Task: estimate the r²SCAN+rVV10 result for the reaction Si2H6(g) → SiH3* + SiH3* (dissociative adsorption) at the two atoms of the upper terrace's last dimer (bare Si and bare Si) on otherwise H-terminated Si(001)-(2×1) with rebonded SB steps (A = 4.73 nm² per surface cell).
Answer: Si-Si distance at the transition state (a bond that the reaction forms, shorter of two) 2.59 Å, Si-Si distance at the transition state (a bond that the reaction forms, longer of two) 2.94 Å, Si-Si distance at the transition state (a bond that the reaction breaks) 2.47 Å and lower bound on the transition state's imaginary frequency 181 cm-1

Q: What does r²SCAN+rVV10 give for the reaction SiH2Cl2(g) → SiH2Cl* + Cl* (dissociative adsorption) at the two atoms of one dimer (bare Si and bare Si) on H-passivated Si(001)-2×1, except at the reaction site, with a single subsurface Ge atom just below that site (A = 2.36 nm² per surface cell)?
A: The Si-Si distance at the transition state (a bond that the reaction forms) is 3.03 Å, the Cl-Si distance at the transition state (a bond that the reaction forms) is 2.39 Å, the Si-Cl distance at the transition state (a bond that the reaction breaks) is 2.17 Å and the lower bound on the transition state's imaginary frequency is 59 cm-1.

Q: What does r²SCAN+rVV10 give for the reaction Si2H6(g) → SiH3* + SiH3* (dissociative adsorption; SiH3 goes to the Si atom and SiH3 to the C atom) at the two atoms of one dimer (bare Si and bare C) on H-terminated Si(001)-(2×1) except at the reaction site (A = 2.36 nm² per surface cell)?
A: The Si-Si distance at the transition state (a bond that the reaction forms) is 2.89 Å, the Si-C distance at the transition state (a bond that the reaction forms) is 2.14 Å, the Si-Si distance at the transition state (a bond that the reaction breaks) is 2.41 Å and the lower bound on the transition state's imaginary frequency is 237 cm-1.